{"formula": "InGaZnO₄ (amorphous, low density, 4.75 g/cm³)", "case": "In atom (bonded to 5 O; 3.66 Å from the defect) at an O vacancy holding one H (charge -1; as H on metal; the missing O was bonded to 2 In and 1 Zn; nearest metals Zn at 1.8 Å, In at 2.3 Å, In at 2.3 Å, Ga at 3.2 Å and Ga at 3.7 Å)", "xc": "r2SCAN", "remark": "such values missed their lab check, which had only other elements; a learned potential made the glass; metals trap two of the electrons, and in HSE06 such forms are almost never as stable as charge +1", "¹¹⁵In quadrupole coupling C_Q (eQV_zz/h) [MHz]": -162, "quadrupolar asymmetry": 0.44}
{"formula": "Zn-doped rutile TiO₂ with 1 Zn replacing Ti and 1 O vacancy per 8 formula units", "case": "clamped single-domain crystal at 0 K, lowest-energy atomic arrangement found, optimized at zero stress, space group Cm, referred to ideal rutile axes a ≤ b", "xc": "r2SCAN+rVV10 with PBEsol's Born charges and ε∞", "remark": "this method missed its lab check; the cell is polar, so this may be a frozen ferroelectric's response; undoped rutile TiO2 comes out much too soft", "mean static relative permittivity": 73.0, "static κ along the a axis": 64.2, "static dielectric constant along b": 64.2, "static permittivity ε_c": 90.6}
{"formula": "gas-phase reaction InMe2(OtBu) → InMe2(OH) + Me2C=CH2", "xc": "PBE0-D3(BJ)", "remark": "not checked against measurements", "reaction enthalpy at 298 K [kJ mol⁻¹]": 63.3, "entropy change of the reaction at 298 K and 1 bar [J/(mol K)]": 183}
{"formula": "orthorhombic NiSi", "sg": "Pnma, no. 62", "case": "(010) surface, MnP-type structure, axes b < a < c, 16.7 Å slab, relaxed in the 1×1 cell, cut between atomic planes 1.67 Å apart, with Ni and Si outermost on both sides, for the Ni atom 1.62 Å below the outermost atom", "xc": "r2SCAN", "atomic displacement along the outward surface normal from the bulk-truncated position [Å]": 0.00, "lateral displacement relative to the bulk-terminated position [Å]": 0.03, "Bader effective charge Q [e]": -0.62, "shortest nickel-silicon distance [Å]": 2.26}
{"formula": "clean Si(001)-2×1", "case": "reaction GeH3CH3(g) → GeH2CH3* + H* (dissociative adsorption) at neighbouring atoms of two dimers in one row (bare Si and bare Si), 2.36 nm² cell", "xc": "RPBE//r2SCAN+rVV10", "remark": "not checked against measurements; other bonds change too; the product isn't quite the equation's", "ΔE_rxn from the separated reactants to the product [eV]": -1.24}
{"formula": "thermal ALD of Mo on Mo(110) from MoOCl4, then H2O", "case": "doses: 10 Pa for 2 s then 100 Pa for 10 s, with 5 s purges", "xc": "a mean-field microkinetic model on optB88-vdW//rev-vdW-DF2 (worse than guessing on published processes)", "remark": "this model missed its lab check; saturation is unsure, as dense layers rebuild the surface; no growth of Mo, with solid MoCl2 favoured; that may be false, as this functional puts deposition too far uphill; not yet steady", "net Mo growth per cycle at 100 °C [atoms/nm²]": 0.00}
{"formula": "hexagonal Ru", "sg": "P6₃/mmc, no. 194", "case": "migration of the C interstitial, highest-energy TS for 3D migration, C neighbors: 4 Ru", "xc": "r2SCAN", "shortest carbon-ruthenium distance [Å]": 1.83, "d(C–nearest ideal Ru site) [Å]": 1.52, "C jump distance [Å]": 1.64}
{"formula": "cubic IrAl", "sg": "Pm-3m, no. 221", "case": "freestanding [100]-oriented nanowire, 0.96 nm in diameter,, 16-atom Al₈Ir₈ repeat unit", "xc": "RPBE on rescaled r2SCAN geometries", "remark": "not checked against measurements", "formation energy per atom relative to the parent bulk crystal at 0 K [eV atom⁻¹]": 0.750, "excess energy normalized by the nominal surface area at 0 K [J m⁻²]": 2.09}
{"formula": "gas-phase reaction BiH2I → BiH2 + I", "xc": "PBE0-D3(BJ)", "R(Bi-I_LG) in the reactant, LG = leaving group [Å]": 2.806, "total Wiberg-Mayer bond order to the leaving ligand": 0.95, "inverse compliance constant of the breaking bond [N/m]": 139, "net Bader charge on the leaving group in the reactant [e]": -0.38, "electronic dissociation energy to frozen fragments [kJ mol⁻¹]": 241}
{"formula": "AlN", "sg": "P6₃mc, no. 186", "case": "ordered Ga-for-Al substitution (1 per 4 Al sites), WZ, Al₃GaN₄ cell, P3m1, net charge 0, full Ga (0001) planes, pure shear on the (10-10)[-12-10] slip system, other σ_ij relaxed", "xc": "r2SCAN", "strain perpendicular to the slip plane at a shear strain of 1.4% [%]": 0.0, "strain perpendicular to the slip plane at a shear strain of 3.5% [%]": 0.1, "strain perpendicular to the slip plane at a shear strain of 7% [%]": 0.4, "strain perpendicular to the slip plane at a shear strain of 10.5% [%]": 0.9, "strain perpendicular to the slip plane at a shear strain of 14% [%]": 1.5, "strain perpendicular to the slip plane at a shear strain of 17.5% [%]": 2.1}
{"formula": "adsorbed MoI₃ on Si-terminated Mo₃Si(110)", "xc": "detailed balance with unit sticking on r2SCAN+rVV10//rev-vdW-DF2", "remark": "the same calculation in rev-vdW-DF2 missed its lab check on binding energies", "log10 of the desorption rate constant in s⁻¹ at 200 °C": -33.6, "log10 of the desorption rate constant in s⁻¹ at 300 °C": -24.5, "log10 of the desorption rate constant in s⁻¹ at 400 °C": -18.2}
{"formula": "(0001) face of beta-Si₃N₄ carrying 6.0 NH₂ and 6.0 NH groups per square nanometer", "case": "etch step (*N)2(*NH)Si(SH) + H2O(g) → (*N)2(*NH)Si(OH) + H2S(g) (H2O replacing SH), cell area 1.50 nm²", "xc": "transition-state theory on RPBE//r2SCAN+rVV10", "remark": "r2SCAN+rVV10 missed its lab check on barriers; a higher saddle may lie on the way", "common logarithm of the rate in s⁻¹ per empty site for crossing the barrier from the gas at 1 Torr and 25 °C": -31.6, "common logarithm of the rate in s⁻¹ per empty site for crossing the barrier from the gas at 1 Torr and 250 °C": -17.3, "common logarithm of the rate in s⁻¹ per empty site for crossing the barrier from the gas at 1 Torr and 600 °C": -9.6}
{"formula": "surface reaction cyclo[CCH(O)CHCHCH](a) → CCHCHCHCHO(a) on the Rh(211) facet", "xc": "harmonic transition-state theory on r2SCAN+rVV10//rev-vdW-DF2", "remark": "the same calculation in rev-vdW-DF2 missed its lab check on barriers; the slab's lower magnetic state isn't used", "log10 of the forward rate constant in s⁻¹ at 200 °C": 5.4, "log10 of the forward rate constant in s⁻¹ at 300 °C": 6.9, "log10 of the forward rate constant in s⁻¹ at 400 °C": 8.0, "log10 k_r (s⁻¹) for the reverse reaction at 300 °C": -2.9}
{"formula": "4-layer stack of WSi2N4 in AbBcBbA BcCaCcB AbBcBbA BcCaCcB stacking", "case": "sites labeled bottom to top, uppercase for anions and lowercase for cations", "xc": "r2SCAN+rVV10", "remark": "not checked against measurements", "average electrostatic potential at the atoms of layer 2 relative to those of layer 1 (layers numbered from the bottom) [mV]": 131.8, "transferred electron density Δn from layer 1 (lower) to layer 2 (upper) [×10¹² cm⁻²]": -2.68, "average electrostatic potential at the atoms of layer 3 relative to those of layer 2 (layers numbered from the bottom) [mV]": -127.5, "transferred electron density Δn from layer 2 (lower) to layer 3 (upper) [×10¹² cm⁻²]": 2.71, "average electrostatic potential at the atoms of layer 4 relative to those of layer 3 (layers numbered from the bottom) [mV]": 124.3, "transferred electron density Δn from layer 3 (lower) to layer 4 (upper) [×10¹² cm⁻²]": -2.68}
{"formula": "*AlHCl₂ → *AlCl₂ + *H over Ir(111)", "xc": "harmonic transition-state theory on rev-vdW-DF2", "remark": "this method missed its lab check on barriers", "300 °C reverse rate constant per site at unit coverages, log10(k/s⁻¹)": 12.6, "log10 of the reaction probability per gas-surface collision at 300 °C": 0.0}
{"formula": "gas-phase reaction [Sc(SMe)3]2 → 2 Sc(SMe)3", "xc": "PBE0-D3(BJ)", "remark": "not checked against measurements", "enthalpy change of dissociation at 298 K [kJ mol⁻¹]": 285.5, "entropy change of the reaction at 298 K and 1 bar [J/(mol K)]": 250}